Calculated properties

We ran rVV10 on Y2Se3 (No. 70) (remark: doubtful: it includes the strain energy of another functional's geometry) and found that its formation energy per atom is -1.9 eV per atom. When SnCdGe2O6 (No. 146) is calculated with MACE-MPA-0 (machine-learned potential) (remark: doubtful: it includes the strain energy of another functional's geometry), the formation energy per atom is -1.6 eV per atom. When AgV3 (No. 65) is calculated with PET-OMAD-S (machine-learned potential), the formation energy per atom is 0.1 eV per atom. When InAg2Hf (No. 225) is calculated with HSE06 (remark: doubtful: it includes the strain energy of another functional's geometry), the formation energy per atom is -0.1 eV per atom.